First-principles data

formula  symmetry  system  method  result
monoclinic ZrO2  P21/c, #14  Ta-Ca pair (Ta_Zr–Ca_Zr), charge -2, spin 1/2, about C1 symmetry  DD-PBE0 on HSE06 geometries  net unpaired spin on all calcium atoms combined 0.00 electrons; net unpaired spin on all oxygen atoms combined 0.25 electrons; net unpaired spin on all tantalum atoms combined 0.62 electrons; net unpaired spin on all zirconium atoms combined 0.13 electrons
beta-Ga2O3  C2/m  Ca on Ga's site next to Ti on Ga's site, charge +1, spin 1/2, on the Ga site with 6 O at a mean 2.00 Å and the Ga site with 6 O at a mean 2.00 Å, about C1 symmetry  DD-PBE0 on HSE06 geometries  net unpaired spin on all calcium atoms combined 0.00 electrons; net unpaired spin on all gallium atoms combined -0.01 electrons; net unpaired spin on all oxygen atoms combined 1.02 electrons; net unpaired spin on all titanium atoms combined 0.00 electrons